DFT results

ordered Ga0.5Al0.5Sb0.75As0.25 [Amm2, No. 38] by PET-OMat-S (machine-learned potential) => formation energy per atom -0.2 eV/atom
PbZnS2 [R-3m] by DFT (PBEsol) (remark: without LO-TO splitting) => highest Γ-point phonon frequency 269 cm-1